formula; system; theory; remark; binding energy of the W 4f7/2 photoemission line (zero at the Fermi level, calibrated using one measured line) [eV]; W 4f7/2 relative binding energy (substrate line set to zero) [eV]
clean (110) surface of tungsten; "surface W atom (bonded to 10 W, and to 2 C of the adsorbate; 0.2 Å above the adsorbate-free surface's top heavy atom; one of 2 alike) beside intact adsorbed MgCp2, coverage = 0.88/nm2"; RPBE ΔSCF on r2SCAN+rVV10 geometries; "its lab check passed, but had no case like this; partly dissociated, with a bond stretched by over 18%"; 31.31; -0.08